Computed values

formula; case; theory; remark; result
gaseous SiF2Cl; name: chlorodifluorosilyl radical; ωB97X-D3(BJ); -; "Hirshfeld partial charge on silicon 0.46 e; Hirshfeld atomic charge of each F -0.19 e; Hirshfeld partial charge on chlorine -0.09 e; Hirshfeld spin population on the Si atom 0.74; Hirshfeld spin density on each fluorine atom 0.07; Hirshfeld spin population on the Cl atom 0.13"
gaseous SiCpCl2⁻; singlet, anion of: dichloro(cyclopentadienyl)silicon; ωB97X-D3(BJ); -; "Hirshfeld partial charge on silicon 0.04 e; Hirshfeld charge on the Cp ligand -0.42 e; Hirshfeld atomic charge of each Cl -0.31 e"
gaseous SiCl(NH2)2⁺; singlet, cation of: diamidochlorosilicon; ωB97X-D3(BJ); -; "Hirshfeld partial charge on silicon 0.69 e; Hirshfeld partial charge on chlorine 0.08 e; sum of Hirshfeld atomic charges within each amido ligand 0.11 e"
gaseous SiF2(OMe)⁻; singlet, anion of: difluoro(methoxo)silicon; ωB97X-D3(BJ); -; "Hirshfeld partial charge on silicon -0.04 e; Hirshfeld atomic charge of each F -0.30 e; total Hirshfeld charge of the OCH₃ ligand -0.35 e"
gaseous SiH2(CF3)⁺; singlet, rearranged, cation of: dihydrido(trifluoromethyl)silicon; ωB97X-D3(BJ); -; "Hirshfeld partial charge on silicon 0.61 e; Hirshfeld atomic charge of each H 0.00 e"
gaseous SiHMeCl2⁺; doublet, cation of: dichloro(methyl)silane; ωB97X-D3(BJ); -; "Hirshfeld partial charge on silicon 0.50 e; net Hirshfeld charge on the single-atom hydrogen ligand of the central silicon 0.02 e; methyl ligand charge (Hirshfeld) 0.34 e; Hirshfeld atomic charge of each Cl 0.07 e; Hirshfeld spin population on the Si atom 0.17; integrated spin density on the monoatomic H ligand of the central Si (Hirshfeld partitioning) 0.05"
gaseous SiF4(PMe3)⁻; doublet, in loosely held pieces, anion of: tetrafluoro(trimethylphosphine)silicon; ωB97X-D3(BJ); the ion is at best metastable; "Hirshfeld partial charge on silicon 0.23 e; lowest F Hirshfeld atomic charge -0.31 e; Hirshfeld charge of the most positive fluorine atom -0.26 e; Hirshfeld spin population on the Si atom 0.71; lowest Hirshfeld spin population among the fluorine atoms 0.03; highest Hirshfeld atomic spin density on any F atom 0.11"
gaseous SiHF3; name: trifluorosilane; ωB97X-D3(BJ); -; "Hirshfeld partial charge on silicon 0.60 e; Hirshfeld partial charge on hydrogen -0.05 e; Hirshfeld atomic charge of each F -0.18 e"